DFT results

Formula; Space group; System; Theory; Remark; Result; experiment
tetragonal ZnMgO2; No. 115; (001) plane strained biaxially by -4.5%, remaining dimensions unchanged; r2SCAN0; -; calculated electronic band gap 4.75 eV; Mg0.5Zn0.5O (alloy): band gap = 4.5 eV (film, metastable solid solution)
monoclinic Au2SbSe; No. 8; -; GGA-PBEsol; -; volume per atom 21.3 Å³ per atom; -
Ir2Ga3; P-3m1; -; r²SCAN; -; lowest zone-centre optic mode frequency (negative when imaginary) 110.2 1/cm; -
cubic GaCo4Ti; No. 216; -; LDA; doubtful; volume per atom 11.2 Å³ per atom; -
Ba2HfTiRh2As4; C222; on the lattice of Ba2HfTiRh2P4; PET-OMAD-S (machine-learned potential); -; lowest zone-centre optic mode frequency (negative when imaginary) 76.70 1/cm; -
hexagonal PdLi5; No. 189; -; optB88-vdW; -; lowest zone-centre optic mode frequency (negative when imaginary) 126.5 1/cm; -
monoclinic Zn2CdMgTeSe3; No. 8; -; PET-OMAD-S (machine-learned potential); -; "polycrystalline shear wave velocity 1.955 km/s; elastic Debye temperature θD 220.1 K"; -
orthorhombic AlGa3P2As2; No. 25; under an applied pressure of 1 GPa; LDA; -; volume per atom 20.7 Å³ per atom; -